amorphous SiO2 surface bearing 4.1 OH groups per nm², reaction OH* + Si(OH)(OtBu)3 → C12H27O4Si* + H2O (Si(OH)(OtBu)3 = tris(tert-butoxy)(hydroxy)silane), 1.45 nm² cell, gas at 10 Pa / transition-state theory on HSE06-D3(BJ)//r2SCAN+rVV10 (remark: r2SCAN+rVV10 missed its lab check on sticking probabilities; one patch of a glass that a learned potential made; the slab has a lower form; with estimated vibrations) / activation energy of the reaction from the adsorbed state, from the local Arrhenius slope at 250 °C 1.50 eV / base-10 logarithm of the unimolecular rate constant from the adsorbed state in s⁻¹ at 250 °C -1.8 / log10 kr (reverse reaction, kr in s⁻¹) at 250 °C -1.8 / base-10 logarithm of the reactive sticking coefficient, 250 °C -6.7